Crystal  Symmetry  Case  Method  Remark  Result
cubic Ti3Sn  #221  biaxially strained by -0.8% in the (001) plane  HSE  -  computed band gap Eg 0.00 eV
tetragonal LaCoP  #109  biaxially strained by +0.8% in the (001) plane  PBEsol+SOC  -  N(E) within ~0.2 eV of EF 1.058 states/eV per atom
monoclinic Li3Au3H4F2  #8  -  r2SCAN+D3(BJ)  doubtful: it includes the strain energy of another functional's geometry  E_f -0.89 eV atom⁻¹
tetragonal GaAl2P3  #119  biaxially strained by +1% in the (001) plane  HSE  -  computed band gap Eg 2.20 eV
trigonal CsScCdI6  #149  -  PET-MAD-S 1.6 (machine-learned potential)  -  cell volume per atom 48.1 Å³ per atom
tetragonal Ba2SrNAs  #123  -  optPBE-vdW  -  cell volume per atom 30.4 Å³ per atom
InGa2AlP4  R3m  -  rev-vdW-DF2  -  computed band gap Eg 1.19 eV
trigonal CsCdGaCl6  #149  -  r²SCAN  -  E_f -1.57 eV atom⁻¹